First-principles data

Task: estimate the HSE result for a V$_{F}$ center in YOF (space group Pnma) (remark: further charges may be stable).
Answer: charge-state transition level (+/0) referenced to the VBM 4.52 eV, charge-state transition level (+/0) under the CBM 2.14 eV, charge-state transition level (0/-) referenced to the VBM 5.27 eV and charge-state transition level (0/-) under the CBM 1.39 eV

Q: What does r2SCAN with HSE06 band edges give for a V$_{Sr}$ center in Sr$_{4}$AlNbO$_{8}$ (space group P2$_{1}$/c) (Wyckoff 4e, fractional coordinates (0.36, 0.72, 0.79), defect formation energy minimized over allowed chemical potentials) (remark: further charges may be stable)?
A: The formation energy for E$_{F}$ in the middle of the band gap is 1.14 eV.

Task: estimate the r2SCAN+rVV10 with HSE06 band edges result for a V$_{Sc}$ center in ScInS$_{3}$ (space group Cmc2$_{1}$) (remark: further charges may be stable).
Answer: photoluminescence linewidth at room temperature for recombination of a conduction-band electron with the defect in charge state -2 0.36 eV

Task: estimate the r2SCAN with HSE06 band edges result for a H$_{i}$ center in B$_{2}$AsP (space group P$\bar{4}$m2).
Answer: zero-phonon line energy E$_{ZPL}$ for capture of an electron by the defect with charge +1 1.14 eV, relaxation energy E$_{rel}$ (electron capture, initial charge +1) 0.25 eV, mean phonon energy ħω for electron capture at q = +1 123 meV, lower bound on the Huang–Rhys factor S for electron capture in charge state +1 2.0, classical barrier height E$_{b}$ for radiationless electron capture at defect charge +1 0.79 eV and emission peak energy for radiative electron capture in charge state +1 0.89 eV

Task: estimate the HSE result for a N$_{Te}$ center in ordered Cd$_{0.875}$Zn$_{0.125}$Te (space group F$\bar{4}$3m) (16e site (0.87, 0.87, 0.87)).
Answer: charge-state transition level (0/-) referenced to the VBM 0.08 eV and charge-state transition level (0/-) under the CBM 1.53 eV

Q: What does r2SCAN+U give for a (100) slab of SrNi$_{2}$V$_{2}$O$_{8}$ (space group I4$_{1}$cd) (V-terminated, with O beneath)?
A: The on-site magnetic moment μ of the outermost Ni atoms is 1.65 μB.

Task: estimate the r2SCAN with HSE06 band edges result for a N$_{O}$ center in Mg$_{2}$CdZnO$_{4}$ (space group I$\bar{4}$2m) (at the chemical potential limit most favorable to the defect).
Answer: formation energy (charge +1, Fermi level at VBM) 2.78 eV, formation energy (charge 0, Fermi level at VBM) 3.69 eV and formation energy (charge -1, Fermi level at VBM) 5.89 eV

Task: estimate the r2SCAN+rVV10 result for Na2OsCl6 (space group R-3).
Answer: layer thickness z$_{max}$ − z$_{min}$ from atomic coordinates 2.75 Å, interlayer distance in the bulk crystal 5.50 Å and nearest atom-pair distance across the interlayer gap 3.53 Å

Q: What does r2SCAN+rVV10 with HSE06 band edges give for a Cl$_{Br}$ center in IrTe$_{6}$Br$_{3}$ (space group R$\bar{3}$c) (in equilibrium with the competing phases the host would decompose into)?
A: The formation energy for E$_{F}$ in the middle of the band gap is 0.10 eV.

Q: What does r2SCAN+rVV10 give for a (010) slab of Ba$_{4}$Fe$_{3}$Se$_{10}$ (space group P2$_{1}$/c) (Se-terminated, with a half layer of Fe, Se, Se, Ba, Ba and Fe beneath)?
A: The surface energy σ is 0.60 J/m².

Task: estimate the r²SCAN result for a dilute Hf solute in ThSi2-type YSi2 (space group I41/amd) (remark: it replaces Y; with a chemical potential of -1.93 eV for the replaced atom).
Answer: E$_{sol}$ relative to the pure solute element -0.23 eV

Q: What does HSE give for Na on Cs's site in Cs2I4O11 (space group P21/c) (site 4e at 0.12 0.25 0.06)?
A: The charge-state transition level (4+/0) referenced to the VBM is 1.06 eV, the charge-state transition level (4+/0) under the CBM is 3.27 eV, the charge-state transition level (0/2-) referenced to the VBM is 2.90 eV and the charge-state transition level (0/2-) under the CBM is 1.43 eV.